Calculated properties

| crystal | space group | theory | magnetic moment [μB per atom] |
|---|---|---|---|
| IrNi2Pd3 | Amm2 | MS-PBEl | 0.55 |